First-principles data

When monoclinic HfVS2Se2 in C2/m is calculated with r2SCAN+rVV10, the lowest optical phonon frequency at Γ (imaginary shown as negative) is 75.25 cm-1.